Simulation summary

Task: estimate the r2SCAN+SOC result for BaAgZn2Ga intermetallic (space group Imm2, #44) (under 2 GPa).
Answer: electronic density of states near the Fermi level (within about 0.2 eV) 0.417 states/eV per atom

Task: estimate the r2SCAN+rVV10 result for SnSTe (space group P-3m1).
Answer: electronic density of states near the Fermi level (within about 0.2 eV) 0.266 states/eV per atom

Task: estimate the PBEsol result for CdPt2In intermetallic (space group Pmm2, #25).
Answer: electronic density of states near the Fermi level (within about 0.2 eV) 0.274 states/eV per atom and avg. Fermi velocity v_F 10.77 10⁵ m/s

Q: What does HSE03 give for WNiGa intermetallic (space group P-62m, #189)?
A: The electronic density of states near the Fermi level (within about 0.2 eV) is 0.764 states/eV per atom.

Task: estimate the r2SCAN-L result for Ta3AuZn2 (space group P4/mmm) (on the lattice of Ta3CuZn2).
Answer: electronic density of states near the Fermi level (within about 0.2 eV) 0.462 states/eV per atom

Task: estimate the MS-B86bl result for Sr2Zn2Al intermetallic (space group Immm, #71).
Answer: electronic density of states near the Fermi level (within about 0.2 eV) 0.574 states/eV per atom

Q: What does r2SCAN give for NbNi2In (space group P4/mmm)?
A: The electronic density of states near the Fermi level (within about 0.2 eV) is 0.655 states/eV per atom, the avg. Fermi velocity v_F is 3.408 10⁵ m/s, the Drude plasma energy ħω_p averaged over directions is 4.378 eV, the unscreened plasma energy in the basal plane is 3.959 eV, the Drude ħω_p (c-axis component) is 5.113 eV and the direction-averaged ρλ is 12.67 10⁻¹⁶ Ω m².

Q: What does r2SCAN give for As2 N1 Sr4 (space group I4/mmm, #139) (remark: doubtful: the average over energy may be far from the value at the Fermi level itself, and can even change the other way)?
A: The electronic density of states near the Fermi level (within about 0.2 eV) is 0.680 states/eV per atom.

Task: estimate the r2SCAN+rVV10 result for zinc vanadium telluride (ZnV2Te4) (space group C2/m, #12).
Answer: electronic density of states near the Fermi level (within about 0.2 eV) 0.243 states/eV per atom, spin polarisation in the vicinity of the Fermi level 82.46 % and largest atomic spin magnetic moment 2.204 Bohr magnetons

Task: estimate the WC result for InGaPSb (space group R3m) (+3.6% uniaxial strain along [0001]).
Answer: electronic density of states near the Fermi level (within about 0.2 eV) 0.108 states/eV per atom, strain energy per atom 10.15 meV/atom and σ (uniaxial, tension positive) 3.173 GPa

Task: estimate the r2SCAN result for ZrPtNi4 intermetallic (space group F-43m, #216) (under 7.5 GPa).
Answer: electronic density of states near the Fermi level (within about 0.2 eV) 0.906 states/eV per atom

Task: estimate the SCAN result for HfNbAg intermetallic (space group P4/nmm, #129).
Answer: electronic density of states near the Fermi level (within about 0.2 eV) 0.782 states/eV per atom

Q: What does PBEsol give for tungsten germanide (WGe2) (space group I4/mmm, #139) ((001)-plane biaxial strain: -2%)?
A: The electronic density of states near the Fermi level (within about 0.2 eV) is 0.308 states/eV per atom, the avg. Fermi velocity v_F is 4.996 10⁵ m/s, the strain energy per atom is 16.78 meV/atom and the avg. in-plane stress (+ = tension) is -9.268 GPa.

Task: estimate the r2SCAN-L result for ZrTiRh intermetallic (space group P4/nmm, #129).
Answer: electronic density of states near the Fermi level (within about 0.2 eV) 0.700 states/eV per atom

Task: estimate the HSE06 result for YAu2Al intermetallic (space group Fm-3m, #225).
Answer: electronic density of states near the Fermi level (within about 0.2 eV) 0.345 states/eV per atom and avg. Fermi velocity v_F 9.371 10⁵ m/s

Task: estimate the OFR2 result for ZrNi5 intermetallic (space group Cmmm, #65) (uniaxial strain ∥ [010]: +1.6%).
Answer: electronic density of states near the Fermi level (within about 0.2 eV) 1.034 states/eV per atom, strain energy per atom 0.912 meV/atom and σ (uniaxial, tension positive) 2.012 GPa

Q: What does SCAN give for Ca1 Ge2 Pt1 Si1 (space group I4mm, #107) ((110)-plane biaxial strain: +1.2%)?
A: The electronic density of states near the Fermi level (within about 0.2 eV) is 0.295 states/eV per atom, the strain energy per atom is 2.254 meV/atom and the avg. in-plane stress (+ = tension) is 1.703 GPa.

Task: estimate the vdW-DF3-opt1 result for L12 TaAl3.
Answer: electronic density of states near the Fermi level (within about 0.2 eV) 0.556 states/eV per atom and avg. Fermi velocity v_F 5.652 10⁵ m/s

Q: What does optB86b-vdW give for Y2GeC (space group R-3m)?
A: The electronic density of states near the Fermi level (within about 0.2 eV) is 0.327 states/eV per atom and the avg. Fermi velocity v_F is 5.425 10⁵ m/s.

Task: estimate the revTPSS result for MgTlO6Br (space group P312).
Answer: electronic density of states near the Fermi level (within about 0.2 eV) 0.491 states/eV per atom

Task: estimate the LDA result for scandium zirconium titanium antimonide (ScZrTi2Sb2) (space group I4mm, #107).
Answer: electronic density of states near the Fermi level (within about 0.2 eV) 0.822 states/eV per atom

Task: estimate the HSE06 result for CuAl4 intermetallic (space group P-6m2, #187).
Answer: electronic density of states near the Fermi level (within about 0.2 eV) 0.333 states/eV per atom

Task: estimate the LDA result for titanium tungsten nitride (TiWN) (space group P31m, #157).
Answer: electronic density of states near the Fermi level (within about 0.2 eV) 0.420 states/eV per atom

Q: What does LAK give for titanium zinc antimonide (TiZn5Sb) (space group P4/mmm, #123)?
A: The electronic density of states near the Fermi level (within about 0.2 eV) is 0.526 states/eV per atom.